First-principles data

Hf3Zr2CN4 (C2/m), neutral N interstitial, 30-atom cell by r2SCAN meta-GGA -> mean density of states in a window of roughly ±0.4 eV centred on EF 0.280 states/eV per atom
Ga4Co3(0001) surface (R-3m, rhombohedral), 19.2 Å thick by r2SCAN meta-GGA -> electron work function 4.82 eV